First-principles data

With PBEsol, we obtain for KMgPCl6 (P312) (+3.6% biaxial strain in the (10-10) plane) a static ε<sub>r</sub> of 20.4.
With r²SCAN+D3(BJ)-ATM, we obtain for ScInNb2S8 (P2) (remark: doubtful) a static ε<sub>r</sub> of 64.6.
Calculations on InGa2P3 (Cmc21) with PBEsol (remark: doubtful) yield a static ε<sub>r</sub> of 12.9.
With PBEsol, we obtain for SnPbMg<sub>2</sub>S<sub>4</sub> (P2/m) (remark: doubtful) a static ε<sub>r</sub> of 49.9.
With PBEsol, we obtain for Be2Si2P3Sb (C2) (remark: doubtful) a static ε<sub>r</sub> of 12.3.
Calculations on CaGaTaO5 (C2/c) with PBEsol yield a static ε<sub>r</sub> of 33.8.
Calculations on Bi<sub>2</sub>LaO<sub>4</sub>Br (P4/mmm) (ε_[100] = -0.8%, uniaxial) with r²SCAN+D3(BJ)-ATM yield a static ε<sub>r</sub> of 29.2.
Calculations on chalcopyrite CuBS<sub>2</sub> ((110) plane strained biaxially by +3%) with r2SCAN yield a static ε<sub>r</sub> of 9.5.
With PBEsol, we obtain for AuRb<sub>2</sub>H<sub>5</sub> (I4mm) (lattice fixed to that of Cs<sub>2</sub>AuH<sub>5</sub>) a static ε<sub>r</sub> of 8.0.
With r2SCAN, we obtain for GaB4As4Sb (I-4) a static ε<sub>r</sub> of 11.0.
Calculations on Bi<sub>2</sub>BeCs<sub>4</sub> (R-3m) with PBEsol (remark: doubtful) yield a static ε<sub>r</sub> of 9.0.
With r2SCAN, we obtain for Cs3RbTe2 (P-4m2) (+1.5% biaxial strain in the (001) plane) a static ε<sub>r</sub> of 6.0.
With PBEsol, we obtain for PtAg<sub>2</sub>F<sub>6</sub> (R-3) (sheared by +0.75% between the [1-100] and [0001] axes) a static ε<sub>r</sub> of 7.3.
With PBEsol, we obtain for YLa<sub>5</sub>O<sub>9</sub> (P31m) a static ε<sub>r</sub> of 26.5.
With r2SCAN, we obtain for Al<sub>3</sub>In<sub>4</sub>P<sub>6</sub>Sb (Cm) a static ε<sub>r</sub> of 11.8.
With PBEsol, we obtain for Sc<sub>2</sub>MgSe<sub>2</sub>Te<sub>2</sub> (P1) (lattice fixed to that of MgGa<sub>2</sub>Se<sub>2</sub>Te<sub>2</sub>) a static ε<sub>r</sub> of 10.5.